Computed values

HSE06 predicts that ScZnIn2 (P4/mmm) has a formation energy of -0.38 eV/atom.
vdW-DF2 predicts that Hf2ZrGa3Al6 (Fmmm) (remark: doubtful: it includes the strain energy of another functional's geometry) has an excess enthalpy over a mechanical mixture of I4/mmm HfGaAl2 and I4/mmm ZrGaAl2 of 0.024 meV per atom.
PBEsol gives Cu3Sn2Pb (R32) (remark: without LO-TO splitting) a highest-frequency Γ mode without LO–TO splitting of 219 1/cm.
PBEsol predicts that Be2Zn4Se2TeS3 (Cm) has a static dielectric constant ε_0 of 9.3.
LDA gives Nb5Ag (P4/mmm) a V/N of 17.1 Å³ per atom.
PBEsol gives Ga2SbSe4 (I4/m) a density of states N(E) averaged over approximately E_F ± 0.4 eV of 0.370 states/eV per atom.
rVV10 gives W3Rh5 (Amm2) a formation energy of -0.18 eV/atom.
PBEsol+DMFT gives In2CuGa3O6 (C2/m) (+3% equibiaxial strain in (001)) a computed band gap of 0.00 eV.
HSE06 gives Ga4Al3N5P2 (Cm) an effective mass of electrons of 0.20 mₑ.
r2SCAN predicts that D022 NbPd3 (sheared by +5.4% between the [110] and [001] axes) (remark: without LO-TO splitting) has a highest-frequency Γ mode without LO–TO splitting of 209 1/cm.
PBEsol predicts that HfNb2Mo (P4/mmm) (+4.5% shear strain between [001] and [100]) has a density of states N(E) averaged over approximately E_F ± 0.2 eV of 1.186 states/eV per atom, a Fermi-surface average of v_F of 4.322 10⁵ m/s, a strain-induced change in total energy of 4.590 meV per atom and a tangential stress of 1.887 GPa.
PET-OMAD-S (machine-learned potential) predicts that GaB2As3 (P3m1) has a V/N of 16.4 Å³ per atom.
LDA predicts that In2B2O4SeS (Cm) has an orientationally averaged effective hole mass (harmonic average) of 1.706 mₑ.
r2SCAN gives Mg2GaSbN4 (Pmn2_1) an orientationally averaged electronic relative permittivity ε_r,∞ of 5.144 and a mean long-wavelength refractive index of 2.268.
SCAN gives LuCo2Ge2 (I4/mmm) (uniaxial strain ∥ [001]: +3%) a density of states N(E) averaged over approximately E_F ± 0.2 eV of 0.363 states/eV per atom.
N12 predicts that Ti3Cu (Pm-3n) has a formation energy of -0.01 eV/atom.